Simulation summary

AlAuS₂ (space group P4₂/m, No. 84) was studied in DFT (LDA) (remark: doubtful: it relaxed to a cell whose proportions differ from the given one's by over 8%), where its volume per atom equals 22.6 Å^3/atom.
Within DFT-r2SCAN, Zr27O49 (space group P3m1) (+1.6% biaxial strain in the (11-20) plane) is found to have a volume per atom of 11.8 Å^3/atom.
LiRbGeF₆ (space group P312, No. 149) ((112̄0) in-plane biaxial strain of +3%) was studied in PBEsol0, where its energy at which optical absorption first reaches 10 per micrometre equals 9.972 eV, its power reflection coefficient at 589 nm equals 2.009 %, its refractive index n (λ = 589 nm) equals 1.330, its imaginary part of the refractive index at 589 nm equals 0.000, its refractive index n (λ = 193 nm) equals 1.376 and its imaginary part of the refractive index at 193 nm equals 0.000.
Within rVV10, C₁₀H₈Br₂F₂N₂Pd (space group P1̄, No. 2) (under 0.5 GPa pressure) is found to have a longest F bond length in the first coordination shell of 2.240 Å and a volume change of -3.485 %.